{"compound": "CsCl-type RuAl", "system": "-3% (001) biaxial strain", "method": "DFT (r2SCAN)", "DOS within ~0.2 eV of E_F [states/eV per atom]": 0.699, "⟨v_F⟩ [10⁵ m/s]": 6.080, "direction-averaged Drude plasma frequency [eV]": 8.245, "basal-plane Drude plasma energy ħω_p [eV]": 8.229, "c-axis unscreened plasma energy [eV]": 8.277, "product of resistivity and electron mean free path, averaged over directions [10⁻¹⁶ Ω m²]": 5.459}
{"compound": "D022 TiAl3", "system": "at a pressure of 6 GPa", "method": "DFT (PBE)", "DOS within ~0.2 eV of E_F [states/eV per atom]": 0.421, "⟨v_F⟩ [10⁵ m/s]": 4.701}